DFT results

amorphous InGaZnO4, O atom (neighbours Ga at 1.87 Å (which has 5 O), Ga at 1.91 Å (4 O), In at 2.19 Å (5 O), In at 2.38 Å (6 O)), defect-free, quenched sample 3, 1 eV broadening, energy scale calibrated to ZnO's measured peak by r2SCAN with a full core hole (remark: not checked against measurements; a learned potential made the glass) -> O K-edge XAS peak cross-section (1st of 3 peaks) 1.18 Mb, σ_peak (O K-edge, 2nd of 3 peaks) 0.62 Mb, O K-edge absorption cross section at the 3rd of 3 peaks 0.63 Mb